| crystal | system | functional | remark | result |
|---|---|---|---|---|
| isolated neutral I–Ir atom pair | lowest electronic state found, relative to the separate atoms | scalar-relativistic CCSD(T) | not checked against measurements; lacks spin-orbit coupling, which matters here | interatomic potential energy U(r) at r = 2 Å 0.353 eV; interatomic potential energy U(r) at r = 2.2 Å -1.891 eV |
| isolated neutral B–Pd atom pair | lowest electronic state found, relative to the separate atoms | scalar-relativistic ωB97M-V | not checked against measurements | interatomic potential energy U(r) at r = 1.5 Å -2.034 eV |
| isolated neutral Tl–Bi atom pair | lowest electronic state found, relative to the separate atoms | scalar-relativistic LDA | not checked against measurements | interatomic potential energy U(r) at r = 1 Å 436.0 eV; interatomic potential energy U(r) at r = 1.1 Å 277.6 eV |
| an isolated pair of neutral Ca and Mo atoms | lowest electronic state found, relative to the separate atoms | scalar-relativistic CCSD(T) | not checked against measurements; less sure, as one determinant describes the pair poorly | interatomic potential energy U(r) at r = 1.8 Å 4.216 eV; interatomic potential energy U(r) at r = 2 Å 2.490 eV; interatomic potential energy U(r) at r = 2.2 Å 1.507 eV |
| an isolated pair of neutral Tc and Ta atoms | lowest electronic state found, relative to the separate atoms | scalar-relativistic LDA | not checked against measurements | interatomic potential energy U(r) at r = 0.8 Å 605.3 eV; interatomic potential energy U(r) at r = 0.9 Å 352.3 eV; interatomic potential energy U(r) at r = 1 Å 205.6 eV |
| isolated neutral Cr–Nb atom pair | lowest electronic state found, relative to the separate atoms | scalar-relativistic MP2 | not checked against measurements | interatomic potential energy U(r) at r = 0.35 Å 4469.3 eV; interatomic potential energy U(r) at r = 0.4 Å 3100.9 eV; interatomic potential energy U(r) at r = 0.45 Å 2226.2 eV; interatomic potential energy U(r) at r = 0.5 Å 1631.8 eV; interatomic potential energy U(r) at r = 0.6 Å 920.7 eV; interatomic potential energy U(r) at r = 0.7 Å 523.8 eV |
| an isolated pair of neutral Cr and Ta atoms | lowest electronic state found, relative to the separate atoms | scalar-relativistic PBE0 | not checked against measurements; lacks spin-orbit coupling, which matters here | interatomic potential energy U(r) at r = 1.6 Å 2.519 eV; interatomic potential energy U(r) at r = 1.8 Å -0.350 eV; interatomic potential energy U(r) at r = 2 Å -1.036 eV |
| isolated neutral Cu–Os atom pair | lowest electronic state found, relative to the separate atoms | scalar-relativistic LDA | not checked against measurements; lacks spin-orbit coupling, which matters here | interatomic potential energy U(r) at r = 1.6 Å 5.772 eV; interatomic potential energy U(r) at r = 1.8 Å 0.043 eV; interatomic potential energy U(r) at r = 2 Å -2.138 eV; interatomic potential energy U(r) at r = 2.2 Å -2.748 eV |
| isolated neutral Ge–Y atom pair | lowest electronic state found, relative to the separate atoms | scalar-relativistic Hartree-Fock | not checked against measurements | interatomic potential energy U(r) at r = 1.3 Å 46.55 eV; interatomic potential energy U(r) at r = 1.4 Å 31.35 eV; interatomic potential energy U(r) at r = 1.5 Å 21.17 eV; interatomic potential energy U(r) at r = 1.6 Å 14.32 eV; interatomic potential energy U(r) at r = 1.8 Å 6.421 eV; interatomic potential energy U(r) at r = 2 Å 2.688 eV |
| isolated neutral As–Ir atom pair | lowest electronic state found, relative to the separate atoms | scalar-relativistic LDA | not checked against measurements | interatomic potential energy U(r) at r = 0.8 Å 511.8 eV; interatomic potential energy U(r) at r = 0.9 Å 312.0 eV |
| isolated neutral Mg–Ga atom pair | lowest electronic state found, relative to the separate atoms | scalar-relativistic r2SCAN | not checked against measurements | interatomic potential energy U(r) at r = 1.8 Å 3.320 eV; interatomic potential energy U(r) at r = 2 Å 1.464 eV; interatomic potential energy U(r) at r = 2.2 Å 0.298 eV; interatomic potential energy U(r) at r = 2.4 Å -0.277 eV; interatomic potential energy U(r) at r = 2.6 Å -0.515 eV |
| an isolated pair of neutral V and Kr atoms | lowest electronic state found, relative to the separate atoms | scalar-relativistic r2SCAN | not checked against measurements; r2SCAN's free V atom has a configuration that isn't the lowest in CCSD(T) | interatomic potential energy U(r) at r = 0.9 Å 195.5 eV; interatomic potential energy U(r) at r = 1 Å 126.3 eV; interatomic potential energy U(r) at r = 1.1 Å 83.62 eV; interatomic potential energy U(r) at r = 1.2 Å 56.35 eV; interatomic potential energy U(r) at r = 1.3 Å 38.17 eV; interatomic potential energy U(r) at r = 1.4 Å 25.99 eV |
| isolated neutral Mg–La atom pair | lowest electronic state found, relative to the separate atoms | scalar-relativistic CCSD(T) | not checked against measurements | interatomic potential energy U(r) at r = 2 Å 4.953 eV; interatomic potential energy U(r) at r = 2.2 Å 2.692 eV; interatomic potential energy U(r) at r = 2.6 Å 0.569 eV; interatomic potential energy U(r) at r = 2.8 Å 0.182 eV |
| isolated neutral F–Zr atom pair | lowest electronic state found, relative to the separate atoms | scalar-relativistic ωB97M-V | not checked against measurements | interatomic potential energy U(r) at r = 0.15 Å 11792.3 eV; interatomic potential energy U(r) at r = 0.2 Å 6927.9 eV; interatomic potential energy U(r) at r = 0.25 Å 4358.9 eV; interatomic potential energy U(r) at r = 0.3 Å 2852.7 eV; interatomic potential energy U(r) at r = 0.35 Å 1939.4 eV; interatomic potential energy U(r) at r = 0.4 Å 1368.1 eV |
| an isolated pair of neutral Ca and Mn atoms | lowest electronic state found, relative to the separate atoms | scalar-relativistic CCSD(T) | not checked against measurements; less sure, as one determinant describes the pair poorly | interatomic potential energy U(r) at r = 1.8 Å 4.218 eV; interatomic potential energy U(r) at r = 2 Å 3.263 eV; interatomic potential energy U(r) at r = 2.2 Å 2.506 eV; interatomic potential energy U(r) at r = 2.4 Å 1.787 eV; interatomic potential energy U(r) at r = 2.6 Å 1.357 eV; interatomic potential energy U(r) at r = 2.8 Å 0.730 eV |
| isolated neutral Y–Tc atom pair | lowest electronic state found, relative to the separate atoms | scalar-relativistic ωB97M-V | not checked against measurements | interatomic potential energy U(r) at r = 0.7 Å 821.7 eV; interatomic potential energy U(r) at r = 0.8 Å 504.0 eV; interatomic potential energy U(r) at r = 0.9 Å 306.3 eV; interatomic potential energy U(r) at r = 1 Å 184.9 eV; interatomic potential energy U(r) at r = 1.1 Å 111.9 eV; interatomic potential energy U(r) at r = 1.2 Å 67.57 eV |